DFT results

Crystal & Symmetry & System & Theory & Result \\
\hline
rhombohedral LiAgPb₂I₆ & R3 & at a pressure of 4 GPa & r2SCAN & lowest optical phonon at the zone centre (negative if imaginary) 35.15 cm⁻¹; mean electronic relative permittivity 6.180; long-wavelength refractive index (mean over directions) 2.486 \\
orthorhombic GeS & Pnma & - & optB88-vdW & lowest optical phonon at the zone centre (negative if imaginary) 42.27 cm⁻¹ \\